Simulation summary

KNaBi2Hf4O12 (space group Pmm2) | DFT-PBE (remark: doubtful: it includes the strain energy of another functional's geometry) | energy of mixing ΔE_mix (reference states: KBiHf2O6 and NaBiHf2O6, both in space group Amm2) 0.407 meV atom⁻¹